When the band of the bend of OH bonded to Si (the 3rd highest in wavenumber of 4 such; one mode per cell) at the reacting site after the step O-H* + O-MoCl4* → (O)2MoCl3* + HCl (earlier: MoCl5 binds at O-H and loses Cl as HCl) on a-SiO$_{2}$ surface at a coverage of 4.1 OH/nm² (1.5 nm² cell) is calculated with r2SCAN+rVV10 (remark: not checked against measurements; one small patch, and a learned potential made the glass; the product may have lower forms), the infrared band strength per cell for out-of-plane polarisation is 15 km/mol.
We ran r2SCAN+rVV10 with HSE06 band edges on Ru on Mo's site in 2H-MoTe2 (space group P63/mmc) (in the growth that favours it most, with chemical potentials relative to the elements of -1.24 eV for Ru and -0.92 eV for Mo) (remark: a lower state may be missing; not checked against measurements) and found that its formation energy at the VBM for charge state -1 is 2.52 eV and its formation energy at the VBM for charge state -2 is 3.95 eV.
When TiSi$_{2}$ (space group Fddd) (C54 structure, axes b < a < c, in tension along [100], other stresses relaxed) is calculated with DFT (PBEsol), the true stress in tension at 13.2% strain is 24.0 GPa and the true stress in tension at 15% strain is 23.3 GPa.
When the gas-phase dissociative ionization e⁻ + SiF2(NHtBu) → SiF(NHtBu) + F⁺ + 2 e⁻ is calculated with ωB97M-V//ωB97X-D3(BJ) (remark: not checked against measurements), the minimum energy thermochemically required for the reaction at 0 K is 21.79 eV.
When In$_{2}$O$_{3}$ (Ia-3) at a substitutional Ga doping level of 1.9×10²¹/cm³ (6.25% of In positions) (periodic array of neutral dopants, site beside 6 O, at the undoped r2SCAN lattice, site symmetry -3, no spin-orbit coupling) is calculated with LAK on r2SCAN geometries (remark: not checked against measurements; another form is close in energy, and other methods may prefer it), the conduction band velocity renormalization v/v$_{undoped}$ at the nominal Fermi level for one electron per dopant (corrected for Brillouin-zone folding) is 0.99, the Bloch spectral weight of the unfolded CB where E$_{F}$ would lie if each dopant donated one electron is 99 %, the projection of the conduction band onto Ga atoms at the Fermi energy for one electron per dopant atom is 2.3 % and the pre-doping CB weight on the replaced atom at E$_{F}$ for 1 e⁻ per dopant is 3.5 %.
When CH3CH2CH3 adsorbed on Mo(110) is calculated with optB88-vdW//rev-vdW-DF2 (remark: the same calculation in rev-vdW-DF2 missed its lab check), the adsorption energy ΔE$_{ads}$ (exothermic negative) is -0.44 eV and the formation energy ΔE$_{f}$ with respect to gaseous CH$_{4}$ and H$_{2}$ is 0.90 eV.
We ran rev-vdW-DF2 on CN-covered Si-terminated Mo$_{5}$Si$_{3}$(110) (1.01 nm² cell) (remark: not checked against measurements) and found that its average formation energy per adsorbate at a coverage of 1.0 nm⁻², relative to gas-phase CH$_{4}$, NH$_{3}$ and H$_{2}$ is 1.91 eV, its average formation energy per adsorbate at a coverage of 3.0 nm⁻², relative to gas-phase CH$_{4}$, NH$_{3}$ and H$_{2}$ is 2.00 eV, its average formation energy per adsorbate at a coverage of 5.0 nm⁻², relative to gas-phase CH$_{4}$, NH$_{3}$ and H$_{2}$ is 2.35 eV, its average formation energy per adsorbate at a coverage of 6.0 nm⁻², relative to gas-phase CH$_{4}$, NH$_{3}$ and H$_{2}$ is 2.46 eV and its average formation energy per adsorbate at a coverage of 7.0 nm⁻², relative to gas-phase CH$_{4}$, NH$_{3}$ and H$_{2}$ is 2.55 eV.
We ran LAK on r2SCAN geometries on an In atom (bonded to 4 O; to 5 O without the defect; 3.79 Å from the defect) at an O vacancy (charge 0; the missing O was bonded to 1 In, 1 Ga and 2 Zn; nearest metals Ga at 1.6 Å, Zn at 1.9 Å, Zn at 2.5 Å, In at 2.5 Å and Ga at 3.5 Å) in melt-quenched amorphous InGaZnO$_{4}$ (quench rate 3 K/ps) (remark: such values missed their lab check, which had only other elements; a learned potential made the glass) and found that its quadrupole coupling constant C_Q of ¹¹⁵In is 180 MHz.
We ran r2SCAN meta-GGA on a magnesium-on-silicon substitution adjacent to a phosphorus-on-silicon substitution in β-Si$_{3}$N$_{4}$ (charge -1, C1 symmetry, local vibrational mode: the 2nd highest of 4 found about its light atoms, mostly of atoms other than the defect's P) (remark: further local modes may be missing) and found that its harmonic vibrational frequency is 1197 cm-1.
When an isolated pair of neutral Co and As atoms (lowest electronic state found, spin-unrestricted) is calculated with scalar-relativistic MP2 (remark: unlike r2SCAN's), the twice the total spin projection (2S_z) at 0.25 Å is 0.00, the twice the total spin projection (2S_z) at 0.9 Å is 4, the twice the total spin projection (2S_z) at 1.2 Å is 0.00, the twice the total spin projection (2S_z) at 1.6 Å is 0.00 and the twice the total spin projection (2S_z) at 1.8 Å is 0.00.
We ran r2SCAN meta-GGA on nickel diffusing by the vacancy mechanism in TiN (space group Fm$\bar{3}$m) (on N's site, paired with a vacancy of N) (remark: not checked against measurements) and found that its E$_{b}$(solute–vacancy), with E$_{b}$ > 0 for attraction is 0.03 eV.
When a phosphorus-on-silicon substitution adjacent to a missing silicon atom in 4H-SiC (in the lowest form on its migration path) is calculated with DFT (PBEsol) (remark: a rival form or path lies close; not checked against measurements), the lowest principal value of the defect elastic dipole, q = +1, Fermi energy at the valence-band maximum (expansion positive) is -31.9 eV, the elastic dipole tensor, middle principal component, q = +1, E$_{F}$ at VBM, positive if the defect expands the lattice is -5.7 eV and the elastic dipole tensor, max. principal value (q = +1, E$_{F}$ at VBM, > 0 for expansion) is -3.4 eV.
We ran r2SCAN+rVV10 on bare 2×2-reconstructed Si(111) containing adatoms and rest atoms, following hydrogen adsorption to 15.6 × 10¹⁴ cm⁻² (1.53 nm² cell) (remark: a rebuilt layer, which a real surface needn't reach; from a provisional projection) and found that its mean ICOHP per H-Si bond, added H with 1 Si neighbors is -6.04 eV and its mean H-Si bond order (ICOBI) for added H bonded to 1 Si is 0.95.
When an In atom (neighbours O at 2.10, 2.12, 2.13 and 2.19 Å; H at 1.81 Å; nearest metal Zn at 3.11 Å; 1.81 Å from the defect) at interstitial H (charge -1; as H on metal; nearest metals In at 1.8 Å, Ga at 1.9 Å, Zn at 3.3 Å, In at 3.4 Å and In at 3.4 Å) in amorphous phase of In-Ga-Zn-O with 2:2:1 cation stoichiometry is calculated with r2SCAN meta-GGA (remark: not checked against measurements; a learned potential made the glass; usually not the lowest form at this charge; includes a lasting rearrangement of the glass; without the cell's charged background, about 0.2 eV higher per unit of positive charge; with the core hole its sign may differ), the ΔE$_{B}$(In 1s, initial state) with respect to the pristine-film In average is 0.02 eV and the initial-state In 1s core-level shift (CLS) from the same atom's binding energy in the pristine structure is 0.22 eV.
We ran rev-vdW-DF2//r2SCAN+rVV10 on bis(ethylcyclopentadienyl)ruthenium adsorbed on a full inhibitor layer of trimethoxy(propyl)silane (bound by Si(nPr)(OMe)3 → SiC5H13O2* + CH2O* + ½ H2; 2.0 per nm²) on bare W(110) (1.48 nm² cell) (remark: not checked against measurements) and found that its E$_{ads}$ of the molecule (negative = bound) is -0.92 eV.
We ran rev-vdW-DF2 on the reaction Cu(P(CH3)3)(acac)* → Cu(acac)* + P(CH3)3* on Al-terminated θ-CuAl2(001) (acac: acetylacetonate) (remark: this method missed its lab check; the barrier may be far too high, as the path may not begin at the reactant's lowest pose) and found that its apparent activation energy relative to the gas-phase reactant is -3.05 eV.
When the reaction H* + H* → H2(g) (recombinative desorption) at two bonded surface atoms (Ge-H and Ge-H) on H/Si(110) (1.25 nm² cell) is calculated with r2SCAN+rVV10 (remark: not checked against measurements; other bonds change too; the surface rearranged as it relaxed), the reaction energy ΔE$_{r}$ to the isolated products is 1.53 eV, the ΔE$_{rxn}$ (adsorbed products, before desorption) is 1.48 eV and the E$_{des}$ (product) is 0.05 eV.
When 2H-WS$_{2}$ (P63/mmc) doped on the S site to Cl/(Cl + S) = 6.25% (2.3×10²¹ cm⁻³) (bulk layered crystal, periodic array of neutral dopants, at the undoped r2SCAN+rVV10 lattice, no spin-orbit coupling) is calculated with TASK on r2SCAN+rVV10 geometries (remark: not checked against measurements; its carriers are neither clearly free nor bound), the VBM shift upon doping, with host-core alignment is -0.071 eV, the spectral weight P$_{Km}$(k) of the valence band edge state is 98 % and the Cl character of the VBM is 0.5 %.
When the reaction Ru(Me-amd)2(CO)2(g) + 4 Zn(C2H5)2(g) → Ru(s) + 4 Zn(g) + 10 C2H4(g) + 4 HCN(g) + 2 CO(g) + 7 H2(g) (Me-amd: N,N'-dimethylacetamidinate) is calculated with ωB97M-V with measured sublimation enthalpies (remark: this method missed its lab check), the reaction enthalpy ΔH at T = 298 K is 15.17 eV.
We ran ωB97M(2) with measured sublimation enthalpies and rev-vdW-DF2's formation energy of the solid on the reaction Ni(dmap)2(g) + 1/3 Si3H8(g) → NiSi(s) + 2 CH3N(CH3)CH2C(CH3)O(g) + 7/3 H2(g) (dmap: 1-dimethylamino-2-propoxide) (remark: the same calculation in ωB97M-V missed its lab check) and found that its reaction enthalpy ΔH at T = 298 K is 0.32 eV.
We ran LAK + Boltzmann transport with a constant mean free path on NiAs-type PtPb (r2SCAN structure) (remark: not checked against measurements) and found that its three-axis average of the transverse orbital MR at a field-mean free path product of 100 T nm is 0.82 %, its three-axis average of the transverse orbital MR at a field-mean free path product of 1000 T nm is 27 %, its ordinary (orbital) longitudinal magnetoresistance averaged over three axes at a field–mean-free-path product of 100 T nm is 0.45 % and its ordinary (orbital) longitudinal magnetoresistance averaged over three axes at a field–mean-free-path product of 1000 T nm is 14 %.
When an ordered monolayer of the thiol C8H18S (R-SH → RS* + H*, R = octyl, H* on a surface anion) on bare wurtzite ZnO(10-10) is calculated with rev-vdW-DF2 (remark: this kind of calculation missed its lab check), the surface density that minimises the energy per adsorbed molecule (2.98, 3.98 and 4.47 compared) is 2.98 molecules/nm².
We ran PBEsol (partly with r2SCAN force constants) + T-matrix and Boltzmann transport on a vacancy on P's site in zinc-blende GaP (space group F$\bar{4}$3m) (charge +1, no free-carrier scattering, 1e20 defects/cm³) (remark: the same calculation in r2SCAN missed its lab check on dopants that give free carriers; the defect's scattering is probably a little low; a lower structure may have been missed; this charge state may not be the stable one; rough, as an atom is too loosely held to be harmonic) and found that its phonon thermal conductivity degradation (T = 300 K) is 79 % and its 1/κ$_{defective}$ − 1/κ$_{pristine}$ at 300 K is 40 m K/kW.
When the gas-phase reaction e + MoO$_{2}$I → MoO$_{2}$ + I⁺ + 2e is calculated with r2SCAN-D4//ωB97X-D3(BJ) (remark: not checked against measurements; includes a large, rough spin-orbit shift), the minimum energy thermochemically required for the reaction at 0 K is 13.65 eV.
We ran DFT (PBEsol) on Ta2NiSe5 (space group Cmcm) (r2SCAN structure, axes a < b < c) (remark: without dispersion, so weakly bound layers or chains may lie too far apart) and found that its mean Fermi velocity v$_{F}$ is 2.96 ×10⁵ m/s.
We ran PBEsol + Boltzmann transport with a constant relaxation time on delta-Ni$_{5}$Ga$_{3}$ (r2SCAN structure, axes c < a < b) (remark: the same calculation in r2SCAN missed its lab check on Hall coefficients for a constant mean free path; a component's sign depends on the scattering that is assumed) and found that its ordinary Hall coefficient R$_{0}$ at 295 K in a weak field parallel to a (negative for electron-like carriers) is -0.295 ×10⁻¹⁰ m³/C, its ordinary Hall coefficient R$_{0}$ at 295 K in a weak field parallel to b (negative for electron-like carriers) is -2.08 ×10⁻¹⁰ m³/C, its low-field ordinary Hall coefficient R$_{H}$ at 295 K for B ∥ c is 1.11 ×10⁻¹⁰ m³/C and its ordinary R$_{H}$ at 295 K (low-field limit, directional average, negative if electron-like) is -0.423 ×10⁻¹⁰ m³/C.
When an arsenic interstitial in tausonite (SrTiO$_{3}$) is calculated with r2SCAN with HSE06 band edges (remark: a lower state may be missing), the most positive thermodynamically stable charge state is 5 e and the lowest charge state that is stable is -1 e.
We ran HSE06 on r2SCAN geometries on a Ga atom (bonded to 4 O; 3.40 Å from the defect) at an O vacancy (charge +2; the missing O was bonded to 1 In, 1 Ga and 1 Zn; nearest metals Zn at 2.4 Å, In at 2.5 Å, Ga at 2.8 Å, Zn at 3.1 Å and Zn at 3.3 Å) in amorphous phase of In-Ga-Zn-O with 1:3:2 cation stoichiometry (remark: such values missed their lab check; a learned potential made the glass; the sign means little, as η is near 1) and found that its ⁷¹Ga quadrupole coupling C_Q (eQV_zz/h) is 24.1 MHz.
When an O atom (of a hydroxyl; neighbours Zn at 1.95 Å (which has 4 O), Ga at 2.04 Å (5 O), In at 2.62 Å (4 O); H at 0.981 Å; 0.98 Å from the defect) at interstitial H (charge -1; as a hydroxyl; nearest metals Zn at 2.4 Å, Ga at 2.6 Å, Ga at 2.7 Å, Zn at 3.0 Å and Ga at 3.0 Å) in amorphous In-Ga-Zn oxide (In:Ga:Zn = 1:1:2) is calculated with LAK ΔSCF on r2SCAN geometries (remark: a learned potential made the glass; metals trap two of the electrons, and in HSE06 such forms are almost never as stable as charge +1; without the cell's charged background, about 0.2 eV higher per unit of positive charge), the O 1s XPS binding energy shift vs. the mean over O atoms in the defect-free film is 1.26 eV.
We ran HSE06 ΔSCF on r2SCAN+rVV10 geometries on an O atom (bonded to H and C, and to Hf of the surface; donating an H bond to F) of intact adsorbed iPrOH on fluorinated monoclinic HfO$_{2}$($\bar{1}$11) with a surface F density of 18.3 × 10¹⁴ cm⁻² (coverage 0.76 per nm²) (remark: not checked against measurements; the surface is metastable, as it has a lower form; a bond of the surface opens) and found that its core-level O 1s binding-energy shift (relative to O bonded to H and C in gaseous iPrOH) is 1.12 eV.
We ran r2SCAN with HSE06 band edges on a silver interstitial in sapphire (Al$_{2}$O$_{3}$) (remark: a lower state may be missing; the guest may have taken a host atom's site) and found that its zero-phonon transition energy for electron capture by the q = +2 defect is 5.35 eV, its relaxation energy for electron capture in charge state +2 is 1.38 eV, its average phonon energy for electron capture in charge state +2 is 77 meV, its lower limit of the Huang-Rhys parameter for electron capture at q = +2 is 18.1, its classical barrier for nonradiative electron capture in the +2 charge state is 2.85 eV and its 300 K emission peak width (FWHM) for capture of a CBM electron by the +2 charge state is 0.81 eV.
We ran ωB97M-V//ωB97X-D3(BJ) on SnF$_{2}$I⁺ formation from gas-phase SnF$_{3}$I (e⁻ + SnF$_{3}$I → SnF$_{2}$I⁺ + F + 2e⁻) (remark: not checked against measurements) and found that its minimum energy thermochemically required for the reaction at 0 K is 13.48 eV.